{"compound": "GaBiTe3", "space_group": "R3m", "system": "fixed BiSbTe3 cell", "method": "GGA-PBEsol", "remark": "doubtful: it relaxed to a cell whose proportions differ from the given one's by over 8%", "density of states within about 0.2 eV of the Fermi level [states/eV per atom]": 0.659}
{"compound": "Zn2Cd3MgTe6", "space_group": "Cm", "method": "r²SCAN", "formation energy [eV per atom]": -0.63}
{"compound": "NiAlPt", "space_group": "P3m1", "method": "RPA@PBEsol", "remark": "doubtful: it includes the strain energy of another functional's geometry", "formation energy [eV per atom]": -0.37}
{"compound": "Ag2GeS2Te", "space_group": "Cmc21", "method": "DFT-LDA", "hole mass (harmonic mean over directions) [m_e]": 0.118}